With HISS+SOC, we obtain for an isolated sheet of SiTe (silicon monotelluride) (space group Cmc21) (3-layer) an ionization potential of 5.0 eV.
With r2SCAN+D3(BJ), we obtain for vanadium at the Ti position in K2HTiF7 (space group P21/m) (substitution level 1/4) (remark: doubtful: it relaxed to a cell whose proportions differ from the given one's by over 8%) a net spin moment of the cell of 1 μB and a largest spin moment on one atom of 0.832 μB.
Calculations on Mg substituting for Zn in La2PdZn (space group P21/m) (1 in 8) with r2SCAN+SOC yield a density of states within about 0.4 eV of the Fermi level of 0.907 states/eV per atom.
With PBEsol, we obtain for Cd2Zn3S3Se2 (space group Imm2) a theoretical widest gap near the Fermi level of 1.061 eV and a theoretical gap between filled and empty levels of 1.061 eV.
Calculations on HfSn2GeO8 (space group Cmmm) with HSE06 yield a mean electron effective mass of 0.30 electron masses.
With r2SCAN, we obtain for Ge at the Bi position in Au5CuBi (space group P4/mmm) (substitution level 1/4) a lattice constant a of 3.970 Å, a lattice constant c of 8.536 Å, a mean distance from the doped site to its 8 nearest neighbours of 2.911 Å and a change in volume per atom of -1.781 %.
With PBEsol, we obtain for the (010) surface plane of Sr2Ag2Ge (space group C2/c) (11.9-Å-thick slab) a theoretical band gap of 0.0 eV.
Calculations on Li7TaO6 (space group R3) with HSE12+SOC yield a theoretical widest gap near the Fermi level of 6.686 eV and a theoretical gap between filled and empty levels of 6.686 eV.
Calculations on the (010) surface of Zr3MoRu2Si3 (space group Amm2) (17.7 Å film) with LDA yield a density of states within about 0.2 eV of the Fermi level of 0.546 states/eV per atom.
With SOGGA11, we obtain for Al at the Pt position (7-fold site) in Nb4Pt5Sn5 (space group P1) (substitution level 1/10) (remark: doubtful: it includes the strain energy of another functional's geometry) a substitution energy of 3.6 eV.
Calculations on TaNb2Ru5 (space group Pbam) with PET-MAD-S 1.6 (machine-learned potential) (remark: without LO-TO splitting) yield a highest zone-center phonon frequency of 251 cm⁻¹.
With HSE06, we obtain for the (100) surface plane of RbAu2PSe4 (space group I222) (12.8-Å-thick slab) an ionization potential of 5.4 eV.
With EAM (force field), we obtain for Co4PdPt5Ni2 (space group P1) a shear modulus (Hill average) of 63.09 GPa, a Young's modulus (Hill average) of 172.6 GPa, a highest zone-centre vibration of the computed cell of 255.7 cm⁻¹, an energy of mixing from Co2Pd3Ni and Co2Pt3Ni in the Cm structure of 7.696 meV/atom, a Poisson's ratio (Hill average) of 0.368 and a longitudinal speed of sound in a polycrystal of 4.435 km/s.
Calculations on Ta2AlC (space group R3m) with mBEEF yield a density of states within about 0.4 eV of the Fermi level of 0.301 states/eV per atom.
With PBEsol, we obtain for W2Mo (space group I4/mmm) a density of states within about 0.2 eV of the Fermi level of 0.510 states/eV per atom and a mean Fermi velocity of 7.263 10⁵ m/s.
With PBEsol, we obtain for the (111) surface plane of Co8N (space group Fm-3m) (12.3-Å-thick slab) a work function of 5.3 eV.